Computed values

PBEsol gives HgPb3STe3 [Pmm2] a bulk modulus B$_0$ of 39 GPa.

PBEsol gives hafnium zirconium titanium nitride (Hf$_2$ZrTi$_2$N$_5$) [Imm2] (remark: doubtful: it includes the strain energy of another functional's geometry) an E$_{form}$ of -1.92 eV per atom.

r2SCAN gives CdAl intermetallic [R-3m] (remark: doubtful: the k-mesh, or the interpolation on it, may be too coarse; without LO-TO splitting) a highest Γ-point phonon frequency of 182 cm^-1.

MACE-MPA-0 (machine-learned potential) gives cobalt zinc oxide (CoZnO$_2$) [P3m1] (P3m1 ordering, 17% unlike pairs) a volume per atom of 12.4 A^3/atom.